Simulation summary

compound & symmetry & case & theory & remark & electron effective mass [m_e] \\
\hline
SrCaI4 & P2/m & - & HSE06+D3 & doubtful & 0.64 \\
Al2GaInScN5 & C222_1 & - & GGA-PBEsol & doubtful: it relaxed to a cell whose proportions differ from the given one's by over 8% & 0.30 \\
Pb2Mg2Se3Te & P1 & - & GGA-PBEsol & doubtful: it relaxed to a cell whose proportions differ from the given one's by over 8% & 0.18 \\
magnesium silver gallium selenide Mg2AgGaSe4 & I-42m & - & r²SCAN & - & 0.17 \\
Zn4As5P3 & P1 & - & DFT-LDA & - & 0.52 \\
AcNaPo2 & R-3m & - & optPBE-vdW & - & 0.45 \\
rubidium potassium tin iodide Rb3KSn2I12 & P1 & - & r²SCAN & - & 0.61 \\
hafnium titanium tin sulfide HfTiSnS6 & Cm & - & HISS & - & 0.58 \\
SrHN & I4mm & - & HLE17 & - & 0.38 \\
Mo2SeTe3 & Cm & - & HISS & - & 0.53 \\
4H-CdBr2 & - & sheet, 4 layers & r2SCAN+D3(BJ) & - & 0.30 \\
Pb2SiO4 & Pnma & - & r²SCAN & - & 0.98 \\
rubidium potassium copper phosphide Rb2KCu3P2 & R-3m & - & GGA-PBEsol & - & 0.45 \\
lithium silver aluminum selenide LiAgAl2Se4 & I-4 & - & GGA-PBEsol & - & 0.18 \\
W4S6TeSe & Pm & - & r²SCAN & doubtful & 0.68 \\
CuYOSe & P4/nmm & - & DFT-LDA & - & 0.21 \\
MoReS4 & Pm & - & r2SCAN+D3(BJ) & doubtful: the gap is so narrow that the bands may be inverted & 1.34 \\
Mn2Mg2TeSe3 & Fmm2 & - & GGA-PBEsol & not the ground state & 1.60 \\
LiH3S2 & C2/m & - & PBEsol+D3 & - & 0.51 \\
Bi2SSeI2 & Pm & sheet, 2 layers & r2SCAN+rVV10 & - & 0.26 \\
indium chromium aluminum oxide In2CrAlO6 & R3 & - & DFT-LDA & - & 0.35 \\
CdAt2 & R-3m & - & MGGAC & - & 0.40 \\
francium potassium arsenide FrK2As & Fm-3m & - & r²SCAN & - & 0.13 \\
Sn2SiTeSe2S & Cm & - & GGA-PBEsol & - & 0.46 \\
cadmium magnesium zinc oxide CdMgZn4O6 & Cm & - & DFT-LDA & - & 0.14 \\
indium zirconium bromide In2ZrBr6 & R-3 & - & rev-vdW-DF2 & - & 1.67 \\
thallium oxide Tl2O & R-3m & sheet, 4 layers & rev-vdW-DF2 & - & 0.43 \\
Zn3CdSTe3 & Pmm2 & - & GGA-PBEsol & - & 0.09 \\
MnKSbI6 & P312 & - & r²SCAN & - & 1.51 \\
Li2MgSiSe2S2 & C2 & - & optB88-vdW & - & 0.27 \\
CsRb2Ag3BiSb & R3m & - & PBEsol+D3 & - & 0.23 \\
LuOBr & R-3m & sheet, 1 layer & r2SCAN+D3(BJ) & - & 0.88 \\